Crystal; Space group; System; Theory; Remark; Result
AuRhMg2; P4/mmm, tetragonal; -; r2SCAN meta-GGA; -; "DOS near EF (about ±0.2 eV) 0.273 states/eV per atom; average electron speed at the Fermi level 6.872 10⁵ m/s"
PtRhScMg; F-43m, cubic; (110) facet, 6.7 Å thick film; GGA-PBEsol; -; DOS near EF (about ±0.2 eV) 0.453 states/eV per atom
Sn3ScMg2; Cmmm, orthorhombic; -; BEEF-vdW; -; DOS near EF (about ±0.2 eV) 0.482 states/eV per atom
Hf4NiGe; I422; (100) surface, 12.9 Å film; r2SCAN meta-GGA; -; DOS near EF (about ±0.2 eV) 1.005 states/eV per atom
CoPtNi2Si5; P3m1; (11-20) surface, 3.7 Å film; HSE06 hybrid DFT; -; "DOS near EF (about ±0.2 eV) 0.200 states/eV per atom; spin polarization ratio near the Fermi energy 25.58 %; maximum local spin moment 1.792 μ_B"
ZrSc2O; Cmmm, orthorhombic; (100) facet, 4.8 Å thick film; r2SCAN+D3(BJ)-ATM; -; DOS near EF (about ±0.2 eV) 1.121 states/eV per atom
Mo3W2Nb2; C2/m, monoclinic; (001) facet, 7.0 Å thick film; r2SCAN meta-GGA; doubtful; DOS near EF (about ±0.2 eV) 0.834 states/eV per atom
TiRhCu; I4mm; (110) surface, 6.7 Å film; HSE06 hybrid DFT; -; DOS near EF (about ±0.2 eV) 0.491 states/eV per atom
RhCa8; Fm-3m, cubic; -; r2SCAN+SOC; doubtful; DOS near EF (about ±0.2 eV) 0.742 states/eV per atom
Ga3Ba2Si; P-6m2, hexagonal; (11-20) facet, 6.5 Å thick film; r2SCAN meta-GGA; -; DOS near EF (about ±0.2 eV) 0.675 states/eV per atom
Co2NdAs2; I4/mmm, tetragonal; -; PBEsol+U+SOC; -; "DOS near EF (about ±0.2 eV) 1.287 states/eV per atom; maximum local spin moment 3.344 μ_B; maximum absolute site-resolved orbital moment m_orb 1.752 μ_B"
Ba2IrO4; I4/mmm; (001) surface, 6.6 Å film; DFT-LDA; -; DOS near EF (about ±0.2 eV) 0.549 states/eV per atom